DFT results

Q: What does HSE06 hybrid DFT give for a two-dimensional structure of ZrO2 (zirconia)?
A: The ionization energy is 8.93 eV.

Q: What does PBE+SOC give for a two-dimensional structure of WSSe (remark: doubtful)?
A: The ionization energy is 4.82 eV.